Simulation summary

When CoNiCu$_{5}$ in No. 8 is calculated with r2SCAN meta-GGA, the density of electronic states g(E) within roughly 0.2 eV on either side of the Fermi level is 0.543 states/eV per atom, the spin polarization near E$_{F}$ is -20.57 % and the largest on-site spin moment is 1.940 μ_B.